Task: estimate the PET-OMAD-S (machine-learned potential) result for rock-salt strontium monosulfide (space group No. 225) (+3.6% uniaxial strain along [111]).
Answer: mean phonon thermal conductivity κ_ph at a temperature of 300 K 9.328 W/m-K, lattice thermal conductivity κ_⊥ (normal to c) at room temperature 9.287 W/m-K, lattice contribution to the c-axis thermal conductivity at room temperature 9.411 W/m-K and κ_l,avg (300 K, no isotope scattering) 9.381 W/m-K